First-principles data

HSE06+D3(BJ) run on Ga2AlP3 [#156] finished: calculated widest gap near the Fermi level = 2.336 eV, calculated gap between filled and empty levels = 2.336 eV
vdW-DF-C09 run on C40 MoSi2, (0001) facet, 11.0 Å film (remark: doubtful: it includes the strain energy of another functional's geometry) finished: surface energy = 2.55 J/m²
PBE run on NbO [Pm-3m], (110) surface, 16.8 Å film finished: density of states within about 0.2 eV of the Fermi level = 0.511 states/eV per atom
PET-MAD-S 1.6 (machine-learned potential) run on BaCaGa4P4 [#164] (remark: without LO-TO splitting) finished: top optical phonon = 355 cm⁻¹
WC run on wurtzite InSb, (11-20) facet, 11.4 Å film (remark: doubtful: it includes the strain energy of another functional's geometry) finished: surface energy = 0.38 J/m²
PBE run on Ta5NbN6 [P-62m] (remark: doubtful: it includes the strain energy of another functional's geometry) finished: energy of mixing from TaN and NbN in the P-62m structure = -8.784 meV/atom
PBEsol run on Si, (111) facet, 18.8 Å film, hydrogen-capped finished: electron affinity = 3.97 eV
HSEsol run on wurtzite SiGe [P63mc] finished: calculated band gap = 0.90 eV [measured: Si0.5Ge0.5 (alloy, amorphous): optical gap 1.45 eV (film, hydrogenated a-Si,Ge:H, about 50 at.% Ge, glow discharge, Tauc plot)]